With r2SCAN meta-GGA, we obtain for Y₄PtCu₃ [#25] an average Bader volume of Y of 17.1 Å^3, an average Bader volume of Pt of 30.8 Å^3 and an average Bader volume of Cu of 24.9 Å^3.

With r2SCAN meta-GGA, we obtain for Mg3RhPd2 [P-3m1] an elastic stiffness C11 of 200 GPa, an elastic stiffness C12 of 73.6 GPa, an elastic stiffness C13 of 66.9 GPa, an elastic stiffness C33 of 208 GPa, an elastic stiffness C44 of 56.3 GPa and an elastic stiffness C14 of -8.9 GPa.